With r²SCAN+rVV10+SOC, we obtain for Ti2CuGe [P4/mmm] ((001) in-plane biaxial strain of -0.5%) a V/N of 14.5 Å3/atom.
With PBEsol, we obtain for Ta2IrCo3 [R-3m] a stiffness matrix element C13 of 195.0 GPa, a stiffness matrix element C33 of 390.2 GPa, a stiffness matrix element C44 of 130.7 GPa, a highest spin magnetic moment among all atomic sites of 0.474 μ_B, a Poisson's ratio from the Hill-averaged bulk and shear moduli of 0.295 and a longitudinal wave velocity of the polycrystalline aggregate of 5.427 km/s.
Calculations on H [Pa-3] (at 2 GPa) with HSE06+D3 (remark: doubtful: two programs disagree under rVV10) yield a calculated VBM–CBM gap of 10.18 eV. Experimentally, H2 (solid, P63/mmc) has an optical gap of 10.9 eV (electronic excitation threshold at zero pressure).
Calculations on In2GaAlP4 [I-42m] with HSE06 yield a calculated VBM–CBM gap of 2.19 eV. In the lab, Al0.25Ga0.25In0.5P (alloy, F-43m) shows a band gap of 2.25 eV (disordered alloy, at direct-indirect crossover composition).
With HISS+SOC, we obtain for Hg3SeTe2 [I-4m2] (under uniaxial strain of -1.5% in the [100] direction) an E(ε) − E(0) of 1.246 meV per atom and a σ (uniaxial, tension positive) of -0.799 GPa.
Calculations on HfTiSe4 [P21] with SCAN yield a conduction-band effective mass of 0.75 m_e.
With PET-OMAD-S (machine-learned potential), we obtain for Ba3Ti2S7 [I4/mmm] a lowest Γ-point phonon frequency excluding acoustic modes (imaginary reported as negative) of -29.20 1/cm.
Calculations on TaWV2S8 [Pmm2] ((010) in-plane biaxial strain of +1.6%) with PBEsol+DMFT yield a calculated VBM–CBM gap of 0.00 eV.
With r2SCAN, we obtain for RuNiZnGa [F-43m] (remark: without LO-TO splitting) a maximum zone-center phonon frequency (no LO-TO splitting) of 237 1/cm.
With r²SCAN+SOC, we obtain for MoTa2V3C3 [P3m1] an E_f of -0.54 eV per atom.
Calculations on CdCu2Zn2Se5 [R3m] with r²SCAN+SOC (remark: doubtful: it includes the strain energy of another functional's geometry) yield an E_f of -0.51 eV per atom.
Calculations on KGeP [R3m] with PET-OMat-S (machine-learned potential) yield a Hill shear modulus of 22.98 GPa, a Young's modulus E in the Hill approximation of 56.01 GPa, a stiffness matrix element C11 of 73.19 GPa, a stiffness matrix element C12 of 16.48 GPa, a stiffness matrix element C13 of 13.71 GPa and a stiffness matrix element C33 of 65.31 GPa.
With r2SCAN, we obtain for PbMg4SeTe4 [I4/mmm] (remark: doubtful) an average high-frequency dielectric constant of 9.521 and a mean long-wavelength refractive index of 3.086.
Calculations on NaAlSnPbO6 [R3] with SCAN yield a mixing energy relative to NaAlPb2O6 and NaAlSn2O6 in the R3 structure of -6.525 meV per atom.
Calculations on TiNi2 [Cmcm] (uniaxial ε_[010] = +2%, ε_⊥ = 0) with r²SCAN+rVV10 (remark: doubtful: the average over energy may be far from the value at the Fermi level itself, and can even change the other way) yield a density of states within about 0.2 eV of the Fermi energy of 0.861 states/eV per atom.
With r2SCAN, we obtain for V4GaGe [P4/mmm] ((001) in-plane biaxial strain of -1%) a lowest Γ-point phonon frequency excluding acoustic modes (imaginary reported as negative) of 136.8 1/cm.
Calculations on CaVO2 [R-3m] with MS-B86bl (remark: not the ground state) yield a total magnetic moment per atom of 0.75 μB per atom.
Calculations on LiScIrSb [F-43m] with HSE06 (remark: doubtful: it includes the strain energy of another functional's geometry) yield an E_f of -0.99 eV per atom.
With LDA, we obtain for Cs2SnCl2I2 [I4/mmm] ((100) in-plane biaxial strain of +1.6%) a V/N of 39.6 Å3/atom.
Calculations on MoNi3 [Pmmm] with r2SCAN yield a density of states within about 0.2 eV of the Fermi energy of 0.981 states/eV per atom, an average Fermi velocity of 3.041 10⁵ m/s, an orientationally averaged unscreened plasma frequency of 5.343 eV and a direction-averaged ρλ of 7.480 10⁻¹⁶ Ω m².
With PBEsol, we obtain for Sr2NiCuSb2 [P-6m2] (remark: without LO-TO splitting) a maximum zone-center phonon frequency (no LO-TO splitting) of 216 1/cm.
With r2SCAN, we obtain for Na2SnGeCl6 [R3] (under uniaxial strain of -1% in the [1-100] direction) a static ε_r of 5.3.
Calculations on BaPtInSn2 [Imm2] with r²SCAN+SOC yield an E_f of -0.72 eV per atom.
With PET-OMAD-S (machine-learned potential), we obtain for Ga2STe2 [Imm2] (remark: without LO-TO splitting) a maximum zone-center phonon frequency (no LO-TO splitting) of 353 1/cm.